- Ga2Al4Te3Se3, ultrathin sheet: GGA-PBE (remark: doubtful) VBM depth below vacuum 5.29 eV
- TiS2, neutral missing sulfur atom (V_S) in a sheet, simulation box of 48 atoms: HSE (remark: doubtful) electron affinity χ 5.37 eV
- W4Se7S in R3m, sheet, 1 layer: r2SCAN+D3(BJ) effective mass of electrons 0.34 m_0
- Zr2TiHfO8 in P1: GGA-PBE (remark: doubtful) effective mass of electrons 4.08 m_0